Sc2IrNi2Pt [C2/m] by r²SCAN (remark: doubtful: the cell and its end members may not have kept one structure) -> mixing enthalpy with respect to R-3m Sc2IrNi3 and R-3m Sc2IrPt3 -61.48 meV/atom